Computed values

Au$_{6}$Pd$_{2}$Cr in C2/m, No. 12
functional: LDA
remark: not the ground state
net magnetic moment μ: 0.44 Bohr magnetons per atom

CoIr$_{2}$ in I4/mmm, No. 139, (1 0 1) facet, 10.3-Å-thick slab
functional: HSE06
net magnetic moment μ: 0.85 Bohr magnetons per atom

CuAgCo$_{2}$ in I4/mmm, No. 139, (1 0 0) facet, 8.9-Å-thick slab
functional: HISS
remark: doubtful: the cells may be in different spin or electronic states, so their differences needn't come from the stated change
net magnetic moment μ: 1.01 Bohr magnetons per atom

TiNiSi-type NiMnGe, (0 1 0) facet, 5.4-Å-thick slab
functional: HSE06
net magnetic moment μ: 1.40 Bohr magnetons per atom

Cu4MnNiGe2S8 in Amm2
functional: WC
net magnetic moment μ: 0.34 Bohr magnetons per atom

CrTlO$_{2}$Cl$_{2}$ in Pmm2, No. 25, freestanding sheet, 2L
functional: LDA+U
net magnetic moment μ: 0.50 Bohr magnetons per atom

Co$_{3}$Rh$_{2}$Ru$_{2}$ in R3m, No. 160
functional: vdW-DF2
net magnetic moment μ: 0.76 Bohr magnetons per atom

AuMnO$_{3}$ in P2$_{1}$/m, No. 11, (1 0 0) facet, 8.9-Å-thick slab
functional: LDA+U
remark: not the ground state
net magnetic moment μ: 0.80 Bohr magnetons per atom

TiZrCoSi2 in F222
functional: HSE06
net magnetic moment μ: 0.37 Bohr magnetons per atom

NiCoRu in Pmm2, No. 25
functional: r2SCAN
net magnetic moment μ: 0.86 Bohr magnetons per atom

AuNdSb$_{2}$ in P4/nmm, No. 129
functional: HSE06
remark: doubtful: the run may have ended in a false, metastable or unconverged electronic or spin state
net magnetic moment μ: 0.82 Bohr magnetons per atom

Eu2Ti2O5 in P4/mmm
functional: PBEsol
net magnetic moment μ: 1.52 Bohr magnetons per atom

RbNiInCl6 in P312
functional: PBEsol
net magnetic moment μ: 0.22 Bohr magnetons per atom

chromium tetraphosphide in C2/c, No. 15, (0 0 1) facet, 10.6-Å-thick slab
functional: vdW-DF2
net magnetic moment μ: 0.11 Bohr magnetons per atom

NpSe$_{3}$ in P2$_{1}$/m, No. 11, freestanding sheet, 2L
functional: rVV10+SOC
net magnetic moment μ: 0.69 Bohr magnetons per atom

Fe$_{4}$MnV$_{5}$ in P4/mmm, No. 123
functional: PBEsol
net magnetic moment μ: 0.29 Bohr magnetons per atom